Simulation summary

| crystal | symmetry | method | result |
|---|---|---|---|
| Sc5Si2As | I4/mcm | r²SCAN | net moment 0.29 μB per atom |
| CoScH3 | Cmcm | HSE | calculated least direct gap 0.95 eV |
| Mn3Sn2Ge | P6/mmm | r²SCAN | mean Bader basin volume (Mn) 12.6 Å³; mean Bader basin volume (Sn) 23.6 Å³; mean Bader basin volume (Ge) 23.1 Å³ |
| AuLaBaSe3 | P21/m | r²SCAN+rVV10 | elastic constant (C46) 1.6 GPa |
| Pd3Ti | P63/mmc | r²SCAN | interband ε2 (0.5 eV) 14; interband ε2 (0.75 eV) 17; interband ε2 (1 eV) 40; interband ε2 (1.25 eV) 35; interband ε2 (1.5 eV) 47; interband ε2 (2 eV) 38 |
| SnPd6Te | P4/mmm | HSE | calculated band gap 0.00 eV |
| Cs2Pa3UO12 | R-3m | r²SCAN | electrons per atom (filled shells, U 6d) 1.7; band centre from the Fermi level (filled shells, U 6d) -2.96 eV; electrons per atom (filled shells, U 5f) 2.4; band centre from the Fermi level (filled shells, U 5f) -1.73 eV; electrons per atom (filled shells, O 2p) 4.6; band centre from the Fermi level (filled shells, O 2p) -1.77 eV |
| NiCa2TeO6 | P21/c | r²SCAN+U | mean electron mass 0.57 electron masses |
| K3ScCr2S6 | C2/m | r²SCAN | energy of formation -1.50 eV per atom |
| Ta3YN6 | P21/m | r²SCAN | mean Bader basin volume (Y) 12.2 Å³; mean Bader basin volume (Ta) 9.6 Å³; mean Bader basin volume (N) 12.1 Å³ |
| C6H8CuN10O2 | P21/c | r²SCAN+rVV10 | other spins edge below the valence band top 0.20 eV; other spins edge above the conduction band bottom 2.05 eV |
| Ce3NaCs4Te8 | R-3m | r²SCAN+rVV10 | net moment 0.00 μB per atom |